r2SCAN+rVV10 predicts that the ligand transfer F* + TiCl4 → Cl* + TiFCl3, which hands Cl to a top Li atom (originally bonded to 5 F) on LiF(100) (1.18 nm² cell) has a new Cl–Li bond length in the product of 2.37 Å.